cubic perovskite NbO₃Sr in Pm3̄m, No. 221
functional: DFT (PBEsol)
electronic DOS g(E_F): 0.236 states/eV per atom

InO₇Si₂Y in C2, No. 5
functional: DFT (PBE)
electron effective mass: 0.47 mₑ

B2 AlCo in Pm3̄m, No. 221, ε_[111] = +4.5%, uniaxial
functional: DFT (PBE)
volume per atom: 12.0 Å^3/atom

GeRu in Pm3̄m, No. 221, uniaxially strained by +2.4% along [001], zero transverse strain
functional: DFT (LDA)
remark: doubtful
E_strain: 10.06 meV per atom